Simulation summary

compound	symmetry	system	theory	remark	result	experiment
Li$_4$O$_5$Se	C2/c	-	DFT-r2SCAN	-	energy of formation -1.8 eV/atom	-
Y8PtGe3Te4	R-3m	-	DFT-PBEsol	-	density of states within about 0.4 eV of the Fermi level 0.419 states/eV per atom	-
NiAs-type CuSn	-	substitutional gold impurity at the tin site, on 1 of 16 sublattice sites	HSE12s	-	density of states within about 0.4 eV of the Fermi level 0.265 states/eV per atom	-
B$_2$BaRh$_2$	I4/mmm	-	PBEsol+DMFT	-	computed band gap 0.0 eV	-
ordered LaRuSn$_{0.25}$Ge$_{0.25}$Si$_{0.5}$	I4mm	-	SG4	-	volume 22 Å³/atom	-
Nb$_2$Si (101)	I4/mcm	9.8-Å-thick slab	DFT-HSE06	-	computed band gap 0.0 eV	-
Sr2MnO3F	P4/nmm	-	HSE12s	not the ground state	largest spin moment on one atom 3.476 μB	-
In$_2$P$_2$Ra	P6$_3$/mmc	neutral radium vacancy defect, 30-atom host supercell	DFT-r2SCAN	-	mean outward shift of the defect site's first shell of neighbours 0.056 Å; largest shift of a host atom 0.076 Å	-
Ag$_2$AsS$_4$Zn	I$\bar{4}$	substitutional silicon impurity at the arsenic site, on 1 of 4 sublattice sites	DFT-HSE06	doubtful: the cells may differ in a second way, such as a distortion that only some of them made, so their differences needn't come from the stated change	density of states within about 0.4 eV of the Fermi level 0.138 states/eV per atom	-
PoY	Fm$\bar{3}$m	neutral yttrium on the polonium site, 32-site supercell, μ_Y at the Y-rich limit	DFT-PBEsol	doubtful	defect formation energy 2.5 eV	-
O$_2$Si	Cc	substitutional antimony impurity at the silicon site (site 2 of 2), on 1 of 12 sublattice sites	DFT-HSE06	-	computed widest gap near the Fermi level 3.122 eV; computed gap between filled and empty levels 2.152 eV; net spin moment of the cell 1 μB; largest spin moment on one atom 0.203 μB	undoped O2Si (hexagonal, P3121): band gap 8.9 eV (direct)
Heusler InPd$_2$Sc (110)	Fm$\bar{3}$m	9.2-Å-thick slab	DFT-HSE06	-	density of states within about 0.2 eV of the Fermi level 0.342 states/eV per atom	-